Calculated properties

With DFT-PBE, we obtain for Ta3Co8Al (C2/m) (at 4.5 GPa) a longest Ta–X distance (X = first-shell neighbor) of 2.799 Å and a volume strain εV of -1.848 %.

Calculations on TaNbO5 (Pm, monoclinic) (+1.5% uniaxial strain along [001]) with DFT-PBE yield a mean atomic volume of 14.1 Å^3/atom.

Calculations on ZnFeSe2 (P-4m2) (-1% uniaxial strain along [001]) with rev-vdW-DF2 yield a theoretical VBM–CBM gap of 0.00 eV.

Calculations on ordered Ga0.6Al0.4N (I-4m2, tetragonal) (-1% uniaxial strain along [100]) with DFT-PBE yield a unit cell dimension c of 22.55 Å, a mass density of 4.912 g/cm3, a nearest-neighbor distance averaged over all atoms of 1.934 Å, a minimum first-shell distance around Al of 1.906 Å, a longest Al–X distance (X = first-shell neighbor) of 1.918 Å and an average strain perpendicular to the loading direction of 0.238 %.

Calculations on a sheet of Mn2SbPSe6 with DFT-PBE (remark: not the ground state; doubtful) yield a WF of 4.39 eV.

Calculations on InGa2As3 (Imm2) (+0.5% biaxial strain in the (010) plane) with GFN1-xTB (tight binding) (remark: without LO-TO splitting) yield a highest phonon wavenumber at q = 0 (without LO–TO splitting) of 251 cm-1.

With RPBE, we obtain for C15 HfZn2 a B0 of 104 GPa.

With optB86b-vdW, we obtain for CoZnOTe (R3m, rhombohedral) (remark: doubtful: it includes the strain energy of another functional's geometry) a ΔHf of -0.57 eV/atom.